With binary-encounter-Bethe (BEB) theory on G0W0 levels//ωB97X-D3(BJ), we obtain for gaseous GeMe3(OtBu) (name: (tert-butoxy)trimethylgermane) (remark: not checked against measurements) an electron energy at the peak of the ionization cross section of 72 eV.
Calculations on gaseous SiMe4 (name: tetramethylsilane) with binary-encounter-Bethe (BEB) theory on G0W0 levels//ωB97X-D3(BJ) (remark: not checked against measurements) yield an electron energy at the peak of the ionization cross section of 69 eV.
Calculations on gaseous Si(allyl)(OMe)3 (name: (allyl)trimethoxysilane) with binary-encounter-Bethe (BEB) theory on G0W0 levels//ωB97X-D3(BJ) (remark: not checked against measurements) yield an electron energy at the peak of the ionization cross section of 78 eV.
Calculations on gaseous Mg(EtCp)2 (name: bis(ethylcyclopentadienyl)magnesium) with binary-encounter-Bethe (BEB) theory on G0W0 levels//ωB97X-D3(BJ) (remark: not checked against measurements) yield an electron energy at the peak of the ionization cross section of 70 eV.
With binary-encounter-Bethe (BEB) theory on G0W0 levels//ωB97X-D3(BJ), we obtain for gaseous GeH(OMe)3 (name: trimethoxygermane) (remark: not checked against measurements) an electron energy at the peak of the ionization cross section of 81 eV.
Calculations on gaseous GeMe3(CH2tBu) (name: trimethyl(neopentyl)germane) with binary-encounter-Bethe (BEB) theory on G0W0 levels//ωB97X-D3(BJ) (remark: not checked against measurements) yield an electron energy at the peak of the ionization cross section of 70 eV.
Calculations on gaseous AcOMe (name: methyl acetate) with binary-encounter-Bethe (BEB) theory on G0W0 levels//ωB97X-D3(BJ) (remark: not checked against measurements) yield an electron energy at the peak of the ionization cross section of 86 eV.
Calculations on gaseous (CH2SiCl2)2 (name: 1,1,3,3-tetrachloro-1,3-disilacyclobutane) with binary-encounter-Bethe (BEB) theory on G0W0 levels//ωB97X-D3(BJ) (remark: not checked against measurements) yield an electron energy at the peak of the ionization cross section of 68 eV.
With binary-encounter-Bethe (BEB) theory on G0W0 levels//ωB97X-D3(BJ), we obtain for gaseous C4H2 (name: butadiyne) (remark: not checked against measurements) an electron energy at the peak of the ionization cross section of 72 eV.
Calculations on gaseous Bi(vinyl)2 (name: divinylbismuth) with binary-encounter-Bethe (BEB) theory on G0W0 levels//ωB97X-D3(BJ) (remark: not checked against measurements) yield an electron energy at the peak of the ionization cross section of 62 eV.
Calculations on gaseous MgCp(NEt2) (name: (cyclopentadienyl)(diethylamido)magnesium) with binary-encounter-Bethe (BEB) theory on Hartree-Fock orbitals with an ωB97M-V threshold (remark: not checked against measurements) yield an electron energy at the peak of the ionization cross section of 72 eV.
With binary-encounter-Bethe (BEB) theory on G0W0 levels//ωB97X-D3(BJ), we obtain for gaseous Ga(EtCp)Me (name: (ethylcyclopentadienyl)(methyl)gallium) (remark: not checked against measurements) an electron energy at the peak of the ionization cross section of 70 eV.
With binary-encounter-Bethe (BEB) theory on G0W0 levels//ωB97X-D3(BJ), we obtain for gaseous GaH2F (name: fluorodihydridogallium) (remark: not checked against measurements) an electron energy at the peak of the ionization cross section of 97 eV.
Calculations on gaseous GeMe2F2 (name: difluorodimethylgermane) with binary-encounter-Bethe (BEB) theory on G0W0 levels//ωB97X-D3(BJ) (remark: not checked against measurements) yield an electron energy at the peak of the ionization cross section of 88 eV.
With binary-encounter-Bethe (BEB) theory on G0W0 levels//ωB97X-D3(BJ), we obtain for gaseous SnH2Me (name: dihydrido(methyl)tin) (remark: not checked against measurements) an electron energy at the peak of the ionization cross section of 58 eV.
Calculations on gaseous SiHFI (name: fluoroiodosilyl radical) with binary-encounter-Bethe (BEB) theory on G0W0 levels//ωB97X-D3(BJ) (remark: not checked against measurements) yield an electron energy at the peak of the ionization cross section of 64 eV.